First-principles data

According to r2SCAN with the RPA's correction, a neutral N vacancy (V(N)) in MoTaN in P4/nmm, #129 has a nitrogen vacancy energy E_vac with the random-phase approximation (RPA) correction of 3.20 eV. According to r2SCAN with the RPA's correction, a neutral N vacancy (V(N)) in TiSc4N5 in C2/m, #12 has a nitrogen vacancy energy E_vac with the random-phase approximation (RPA) correction of 3.95 eV. At the r2SCAN with the RPA's correction level, a neutral N vacancy (V(N)) in La3B2N4 in Immm, #71 shows a nitrogen vacancy energy E_vac with the random-phase approximation (RPA) correction of 3.07 eV. At the r2SCAN with the RPA's correction level, a neutral N vacancy (Vac(N)) in VTi7N8 in Fm-3m, #225 shows a nitrogen vacancy energy E_vac with the random-phase approximation (RPA) correction of 2.68 eV.